## 4H-silicon carbide, P_Si-Cl_C pair, 4H polytype, charge 0, on the C site with 4 Si at 1.88 to 1.90 Å and the Si site with 4 C at 1.89 to 1.90 Å, atom: Cl with 3 Si at 2.18 to 2.61 Å and 1 P at 2.74 Å, part of the defect
PBEsol ΔSCF on r2SCAN geometries results
remark: such values missed their lab check, which had only other elements
core-level Cl 2p binding-energy shift (relative to Cl on C's site at charge +3): -2.11 eV